Q: What does r2SCAN give for an O atom (bonded to 1 In, 1 Ga and 1 Zn; 2.73 Å from the defect) at an O vacancy (charge +2; the missing O was bonded to 1 In, 1 Ga and 2 Zn; nearest metals Zn at 1.8 Å, Zn at 1.8 Å, Ga at 2.7 Å, In at 3.0 Å and Zn at 3.0 Å) in a-InGaZnO₄ cooled at a rate of 3 × 10¹² K/s (remark: not checked against measurements; a learned potential made the glass; includes a lasting rearrangement of the glass; without the cell's charged background, about 0.2 eV higher per unit of positive charge; with the core hole its sign may differ)?
A: The initial-state ΔBE(O 1s) vs. the O mean in the defect-free film is 0.34 eV and the initial-state O 1s core-level binding energy shift relative to the same atom in the defect-free structure is 0.59 eV.